Computed values

crystal, space group, case, method, remark, result
Cd3Zn2Se4Te, "Imm2, orthorhombic", -, GGA-PBEsol, -, "speed of sound (shear waves, polycrystal) 1.827 km s⁻¹; Debye temperature derived from elastic moduli 204.5 K"
YSc2Ga2N5 (yttrium scandium gallium nitride), "I4/mmm, tetragonal", -, TASK, -, calculated E_g 1.0 eV
La4Ni4Ge2AsP, Imm2, +2.4% uniaxial strain along [010], GGA-PBEsol, -, cell volume per atom 20 Å^3/atom
Mg3Zn3S4Te2, "P3m1, trigonal", -, PET-OMat-S (machine-learned potential), -, bulk modulus K 48 GPa
Sr2YO3 (strontium yttrium oxide), "P-3m1, trigonal", ordered P3m1 structure with 17% unlike-atom pairs, GGA-PBEsol, -, E_form -2.8 eV/atom
Zn2SnGeP4, "C2, monoclinic", "chemically ordered, C2", HSE, -, cell volume per atom 21 Å^3/atom
Ta2P, Pnma, -, PET-OMat-S (machine-learned potential), without LO-TO splitting, highest optical phonon frequency at Γ 405 cm⁻¹
NaScAs2O7, "C2, monoclinic", biaxially strained by -1% in the (001) plane, HSE, -, calculated E_g 5.9 eV
DyMnSb2, P4/nmm, -, PET-OMat-S (machine-learned potential), -, min. optical phonon freq. at Γ (imag. as negative) 56.17 cm⁻¹
Mo2WGe2 (molybdenum tungsten germanide), "P4/mbm, tetragonal", -, PBEsol+DMFT, -, maximum PM-phase persistent d-shell moment 0.125 μB; maximum equal-time d-shell moment 1.752 μB; quasiparticle mass enhancement 1/Z 1.092
MgNbRuAl intermetallic, "F-43m, cubic", -, GGA-PBEsol, -, calculated E_g 0.3 eV
Cu2TiS3, Cc, on the lattice of Cu2SnS3, GGA-PBEsol, -, harmonic average of the effective mass of holes over crystal directions 0.997 m0
stannite copper cadmium tin sulfide, -, uniaxial [110] strain of -0.5%, SOGGA, -, cell volume per atom 20 Å^3/atom
LaAgAuGa2, P4/nmm, on the lattice of LaRhAuGa2, r²SCAN, -, electronic density of states near the Fermi level (within about 0.2 eV) 0.548 states/eV per atom
Sr2OTe, "P4/nmm, tetragonal", P = 8 GPa, r²SCAN, -, cell volume per atom 24 Å^3/atom
Fe9CoPt2 intermetallic, "C2/m, monoclinic", biaxially strained by +1.5% in the (001) plane, GGA-PBEsol, -, unit cell dimension a 8.307 Å; b lattice parameter 5.851 Å; c 6.389 Å; crystallographic density D_x 10.75 g/cm3; mean distance to the closest neighbouring atom 2.455 Å; minimum first-shell coordination distance d_min of Fe 2.401 Å
Zr6FeZn5, Immm, -, GGA-PBEsol, -, calculated E_g 0.0 eV
2H-NbS2, P63/mmc, +2.25% biaxial strain in the (0001) plane, r²SCAN+D3(BJ), -, electronic density of states near the Fermi level (within about 0.2 eV) 0.981 states/eV per atom; strain-induced change in total energy 14.13 meV atom⁻¹; mean in-plane stress σ_∥ (positive = tensile) 5.247 GPa
CaAg2Ge2 (calcium silver germanide), "I4/mmm, tetragonal", biaxially strained by +4.5% in the (001) plane, HSE03, -, electronic density of states near the Fermi level (within about 0.2 eV) 0.286 states/eV per atom
Ga3AlSe3S, "P3m1, trigonal", biaxially strained by -0.75% in the (0001) plane, HSE06+D3, -, cell volume per atom 24 Å^3/atom
HfZr6In intermetallic, "Amm2, orthorhombic", uniaxial [001] strain of +1.6%, HSE, -, "electronic density of states near the Fermi level (within about 0.4 eV) 0.938 states/eV per atom; strain-induced change in total energy 2.108 meV atom⁻¹; σ (uniaxial, tension positive) 1.726 GPa"
Co5Al intermetallic, "P-62m, hexagonal", -, PET-OMat-S (machine-learned potential), -, Voigt–Reuss–Hill shear modulus 72.75 GPa; VRH Young's modulus 191.4 GPa; c11 277.1 GPa; c12 152.1 GPa; c13 92.32 GPa; c33 326.1 GPa
zinc hexafluorotitanate, "Fm-3m, cubic", -, PET-MAD-S 1.6 (machine-learned potential), -, min. optical phonon freq. at Γ (imag. as negative) -37.96 cm⁻¹
AlTi4W5 intermetallic, "P4/mmm, tetragonal", -, SevenNet-0 (machine-learned potential), doubtful: it relaxed to a cell whose proportions differ from the given one's by over 8%, "c44 44.18 GPa; Poisson's ratio (Voigt–Reuss–Hill average) 0.395; longitudinal sound velocity v_l (polycrystalline) 4.640 km s⁻¹; speed of sound (shear waves, polycrystal) 1.937 km s⁻¹; Debye temperature derived from elastic moduli 260.5 K"